When a regular Si-Si bond with added N (charge -1; 1.0 Å into the Si from the interface; nearest its centre are N at 0.5 Å, Si at 1.6 Å and Si at 1.6 Å) in a stack of nitrided SiO₂ layer on (001)-oriented Si is calculated with PBEsol on HSE06 geometries (remark: atoms' shifts narrowly missed their lab check; one small model of the interface), the initial-state contribution to the defect-induced Si 2p binding-energy shift ΔEB of an individual atom 1.6 Å from the defect center (algebraically lower of 2 distinct shifts at that distance) is -0.85 eV, the defect-induced Si 2p core-level binding energy shift (initial-state approximation, single atom at 1.6 Å from the defect centre, higher-valued of 2 groups there) is -0.48 eV, the Si 2p ΔBE due to the defect (initial state, single atom, r = 2.4 Å from the defect centre) is -0.58 eV, the N 1s ΔBE due to the defect (initial state, single atom, r = 2.6 Å from the defect centre) is -1.41 eV, the O 1s ΔBE due to the defect (initial state, single atom, r = 2.8 Å from the defect centre) is -0.55 eV and the initial-state contribution to the defect-induced Si 2p binding-energy shift ΔEB of an individual atom 3.0 Å from the defect center (algebraically lower of 2 distinct shifts at that distance) is -0.58 eV.